First-principles data

Calculations on cubic PdAuY2 (No. 225) with MS2 yield an electronic density of states near the Fermi level (within about 0.2 eV) of 0.669 states/eV per atom and a Fermi-surface average of vF of 5.870 10⁵ m/s.
With r²SCAN, we obtain for rhombohedral V2MoC2 (No. 166) (keeping the TiV2C2 lattice) an electronic density of states near the Fermi level (within about 0.2 eV) of 0.713 states/eV per atom, a polarization-averaged intraband plasma energy of 5.699 eV, an ab-plane unscreened plasma frequency of 5.564 eV, an intraband plasma energy for polarisation parallel to the c axis of 5.960 eV, a ρ0λ averaged over transport directions of 6.490 10⁻¹⁶ Ω m² and a resistivity–mean free path product in the basal plane of 6.711 10⁻¹⁶ Ω m².